Calculated properties

When interstitially dissolved O in the subsurface region of Ti<sub>5</sub>Si<sub>3</sub>(0001) terminated by Si and Ti (10.4 O/nm² adlayer (5 per cell), weakest-bound atom placed in its most stable position 2.15 to 4.3 Å beneath the surface, all others adsorbed) is calculated with rev-vdW-DF2, the largest displacement of a host atom (in the cell, from all its O atoms together) is 0.27 Å and the strain energy of the host lattice (in the cell, from all its O atoms together) is 0.69 eV.